Ca8Mg2Rh (C2/m), (001) surface, 20.1 Å film by r²SCAN+SOC => work function Φ 2.87 eV
WMo11 (Immm) by DFT-LDA => density of states N(E) averaged over approximately EF ± 0.4 eV 0.665 states/eV per atom
La3FeC3 (Cmcm), (001) surface, 10.9 Å film by DFT (PBEsol) => mean NN distance 2.101 Å, z_max − z_min of the slab's atomic positions 8.257 Å, min. internuclear distance 1.759 Å
SrCaPt8B2 (P-31m), neutral Pt-on-B antisite, 36-atom cell, from the pure elements by DFT (r2SCAN) => ΔEf 3.42 eV
CrIr₂Rh (No. 40) by PET-OMat-S (machine-learned potential) => bulk modulus B0 275 GPa
Nb₄B₂SnS (No. 38) by N12 (remark: doubtful: the average over energy may be far from the value at the Fermi level itself, and can even change the other way) => density of states N(E) averaged over approximately EF ± 0.4 eV 0.425 states/eV per atom
Zr₃Au₂In (No. 123), neutral vacant In site (VIn), 24-atom supercell, referenced to the pure elements by DFT (r2SCAN) => ΔEf 2.87 eV
Sc₄O (No. 221), W replacing Sc (WSc) (12-fold site), 1/32 substitution by DFT (r2SCAN) => substitution energy 0.12 eV